When a (0001) slab of phenacite-type Ge3N4 (6.2 Å film) is calculated with PBE+D3(BJ), the electron affinity is 5.23 eV.
When a (010) slab of arsenopyrite FeAsS (14.0 Å film) is calculated with PBE (remark: doubtful), the electron affinity is 4.66 eV.
When a two-dimensional (2D) nanosheet of MnBi2Te4 (R-3m) (2 layers) is calculated with rev-vdW-DF2, the electron affinity is 4.33 eV.
We ran PBE on a two-dimensional (2D) nanosheet of GeSb2S2Te2 (R3m) (2 layers) (remark: doubtful) and found that its electron affinity is 5.07 eV.
When a (11-20) slab of CdGeO3 (R-3c) (7.9 Å film) is calculated with HSE06@PBE, the electron affinity is 5.32 eV.
When a (11-20) slab of ordered Ge0.75Si0.25 (R3m) (6.0 Å film, hydrogen-capped) is calculated with PBE, the electron affinity is 3.33 eV.
We ran rev-vdW-DF2 on a (010) slab of HfRuTiN3 (Imm2) (8.3 Å film) and found that its electron affinity is 3.84 eV.
When a (110) slab of zinc-blende InSb (F-43m) (7.0 Å film) is calculated with PBEsol, the electron affinity is 4.41 eV. When it is measured, the electron affinity is 4.59 eV (single crystal, (110) face, photoelectric threshold minus gap).
We ran PBEsol on a (11-20) slab of ordered Cd0.5Hg0.5Te (P3m1) (9.2 Å film) and found that its electron affinity is 4.02 eV.
When the (111) surface of cubic SrF2 (Fm-3m) (16.6 Å film) is calculated with PBEsol, the electron affinity is 1.25 eV.
We ran LAK on the (111) surface of K2S (Fm-3m) (17.2 Å film) and found that its electron affinity is 0.97 eV.
We ran PBE on a (110) slab of ZnSnSb2 (about 9 Å thick, with P for the outermost Sb) and found that its electron affinity is 4.46 eV.